Calculated properties

monoclinic CoGe [#12] was studied in r²SCAN (remark: not checked against measurements), where its percentage Co s character of the projected density of states at the Fermi level equals 2 %, its PDOS_Co-p(EF)/ΣPDOS(EF) equals 2 %, its Co d-orbital share of the PDOS at EF equals 75 %, its percentage Ge s character of the projected density of states at the Fermi level equals 3 % and its PDOS_Ge-p(EF)/ΣPDOS(EF) equals 18 %.